Simulation summary

With rev-vdW-DF2, we obtain for the reaction Ru(C2H5)Cp(CO)2* → Ru(C2H5)(CO)2* + (Cp)* on Ru(10-15) precovered with 8.9 CO per nm² (1.69 nm² cell) (remark: the barrier may be far too high, as the path may not begin at the reactant's lowest pose; DFT didn't follow the whole path) a Ru-C distance in the transition state (breaking bond) of 2.69 Å, a magnitude of the transition state's imaginary frequency (rigid slab) of 34 cm-1, a net Bader charge on the adsorbate in the transition state of -0.80 e and a zero-point correction to the forward barrier of -0.09 eV.